Compound	System	Method	Remark	Result
clean W(110)	surface W atom (bonded to 10 W, and to F of the adsorbate; 0.1 Å above the adsorbate-free surface's top heavy atom; one of 3 alike) beside intact adsorbed SiF4, coverage 0.88 per nm²	PBEsol ΔSCF on r²SCAN+rVV10 geometries	its lab check passed, but had no case like this; partly dissociated, with a bond stretched by over 18%; at best metastable, as a reacted form is lower	EB(W 4f7/2) (EF = 0, calibrated to one experimental line) 31.52 eV; W 4f7/2 core-level shift with respect to the substrate line 0.12 eV
the reaction Co(CH2CHCH2)(CO)* → Co(CO)* + CH2CHCH2* on Co/Si-terminated CoSi2(110)	-	harmonic transition-state theory on optB88-vdW//rev-vdW-DF2	the same calculation in rev-vdW-DF2 missed its lab check on barriers; a much lower path may exist	log10 kf(200 °C) in s⁻¹ -1.1; log10 kf(300 °C) in s⁻¹ 1.3; log10 kf(400 °C) in s⁻¹ 2.9; log10(k_rev/s⁻¹) at 300 °C, per site at unit coverages -9.3
clean m-ZrO2(-111)	surface Zr atom (bonded to 6 O, and to F of the adsorbate; 1.3 Å below the adsorbate-free surface's top heavy atom) beside reacted HF (split into F (on Zr) and H (on O)), coverage 0.75 per nm²	PBEsol ΔSCF on r²SCAN+rVV10 geometries	its lab check passed, but had no case like this; its calibration, in a metal, may not carry over; other products may be lower; less sure for a transition metal in a compound	Zr 3d5/2 XPS binding energy referred to the vacuum level of the surface before adsorption and calibrated to a single measured peak 186.56 eV
aluminum nitride	La-on-Al substitution, in the growth that favours it most, with chemical potentials relative to the elements of -2.05 eV for La and -2.23 eV for Al	r²SCAN with HSE06 band edges	not converged with the cell's size; not checked against measurements	ΔEf(q = 0) with the Fermi energy at the VBM 3.15 eV; ΔEf(q = -1) with the Fermi energy at the VBM 8.98 eV; ΔEf(q = -2) with the Fermi energy at the VBM 15.18 eV; formation energy with the Fermi level at midgap 3.15 eV
single O vacancy in a freestanding BiOCl monolayer	-	r²SCAN+rVV10	one charge is never the lowest in HSE06 (negative U); such values missed their lab check	(2+/+) double donor level above the valence band 2.08 eV; (2+/+) double donor level below the conduction band 1.11 eV; (+2/+1) charge transition level relative to the vacuum level -5.63 eV; (+/0) donor level above the valence band 1.87 eV; (+/0) donor level below the conduction band 1.33 eV; (+1/0) charge transition level relative to the vacuum level -5.84 eV
SiMe3(NHSiMe3) adsorbed on bare Ta(110)	coverage 0.81 per nm², intact	rev-vdW-DF2	-	shortest interfacial N-Ta bond, adsorbate N to substrate Ta 2.42 Å
acid ionization of [TiCl(OH)3(H2O)2] to [TiCl(OH)4]⁻ and H⁺ with loss of H2O in aqueous solution	-	ωB97M-V/SMD//B3LYP-D4 with no outer waters and a literature proton hydration energy	this method missed its lab check; the method's mean absolute error on like measurements is 4.1 log units	−log₁₀ Ka (T = 25 °C) 1.7; standard Gibbs free energy of reaction at 25 °C 9.8 kJ mol⁻¹
PF3 adsorbed on Rh(111) precovered with 3.0 PF3 per nm²	1.01 nm² cell	rev-vdW-DF2	-	sum of net atomic Bader charges over the adsorbate 0.09 e; change in work function due to adsorption 0.01 eV; harmonic ν_max of the adsorbate 822 cm-1
a-Si:H (10% H, H12Si108 cell)	reaction Si-Si + H2O → Si-OH + H-Si of one molecule with one Si-Si bond, at one 2.37 Å bond picked as typical, with the attacked Si bonded to 4 Si, and the leaving Si to 4 Si at angles of 90°, 96° and 116° to the bond	PBE0-D3(BJ) on r²SCAN+rVV10 geometries	barely checked against measurements; a learned potential made the glass; probably about 0.2 eV too low, to judge by coupled cluster on molecules; the highest of 2 saddles; a higher saddle may lie on the way	ΔE‡ relative to the molecule's lowest minimum beside the bond 1.25 eV
OH-terminated α-cristobalite SiO2(101) bearing 4.9 single Si–OH groups per square nanometer	O atom (in C7H19HfN2O; bonded to C and Hf; accepting an H bond from O) of the adsorbed product of the step O-Hf(NEtMe)3* + MeOH → O-Hf(NEtMe)2(OMe)* + HNEtMe (earlier: Hf(NEtMe)4 binds at O-H and loses NEtMe as HNEtMe), coverage 0.61 per nm²	r²SCAN on r²SCAN+rVV10 geometries	the product may have lower forms	atoms-in-molecules (AIM) charge on O in the ground state -1.23 e; q_Bader(O) with the core hole (hole charge included) -0.71 e; adsorbate's uptake of Bader electrons in response to core ionisation (overstates the charge transfer) 0.13
fivefold site of ScF3(100)	reaction ScI2* + F* + SiI4(g) → ScI3* + SiFI3(g) at a top Sc atom (originally bonded to 5 F), 1.62 nm² cell	rev-vdW-DF2//r²SCAN+rVV10	not checked against measurements; a state may be metastable	ligand uptake energy (negative = exothermic) 0.78 eV
reaction intermediate for cleavage of the Ga–O bond in GaF2(H2O)-OGa(OH)2(H2O) (Ga2O3 cluster model) by HCl in aqueous solution	3 further explicit waters, etchant at 1 mol/L, its parts already together, a path on which the metal first binds the new group; at this point: with the bond whole and a new group other than water on the metal	ωB97M-V/SMD//B3LYP-D4	-	Ga–O(leaving group) Wiberg bond index 0.54; IAO charge on the central Ga atom 1.32 e; IAO-derived partial atomic charge on the O being displaced -0.84 e; Wiberg bond index (WBI) for the new Ga-Cl bond 0.89